Simulation summary

Calculations on (Ta, N) co-substituted perovskite SrZrO3 (1 Ta on Zr sites and 1 N on O sites per 8 formula units) (stress-free P1 cell, most stable ordering found, pseudocubic frame with a ≤ b ≤ c) with DFT-LDA (remark: not checked against measurements; includes local shifts around the defects) yield an average Zr polar off-centering along a of 0.002 Å, a b component of the average Zr polar displacement of 0.001 Å and a mean polar off-centring of zirconium along the c axis of 0.010 Å.
With GGA-PBEsol, we obtain for a perovskite BaZrO3 supercell of 8 formula units with 1 Ba replaced by La and another 1 by Li (min-energy config. found, stress = 0, SG Pm, axes apc ≤ bpc ≤ cpc) (remark: not checked against measurements; includes local shifts around the defects) an average Zr polar off-centering along a of 0.000 Å, a b component of the average Zr polar displacement of 0.019 Å and a mean polar off-centring of zirconium along the c axis of 0.032 Å.